Computed values

r²SCAN predicts that a BaPt5(30-31) slab (No. 191) has a surface energy per unit area of 1.45 J m⁻².